Computed values

## hydroxyl-covered monoclinic ZrO₂(-111) with a bridging OH density of 4.5 × 10¹⁴ cm⁻², surface Zr atom (bonded to 6 O, and to F of the adsorbate; 1.6 Å below the adsorbate-free surface's top heavy atom) beside intact adsorbed XeF2, coverage 0.75 per nm²
HSE06 ΔSCF on r2SCAN+rVV10 geometries results
remark: its lab check passed, but had no case like this; at best metastable, as a reacted form is lower; less sure for a transition metal in a compound
core-level Zr 3d5/2 binding-energy shift (relative to the substrate's own line): -0.16 eV